First-principles data

CuBe2BS4 [Pmn21] by Boltzmann equation in r2SCAN+rVV10 -> off-diagonal share of the lattice thermal conductivity at 300 K from r2SCAN Boltzmann transport 1.12 %, κL,max/κL,min at 300 K (r2SCAN, BTE) 1.21, lattice thermal conductivity along the least conductive direction at 300 K (BTE, r2SCAN) 17.40 W/mK, mean fractional phonon linewidth at T = 300 K from r²SCAN Boltzmann transport calculations 0.78 %, direction-averaged lattice thermal conductivity κL at 300 K from dispersion-corrected r2SCAN 19.0 W/mK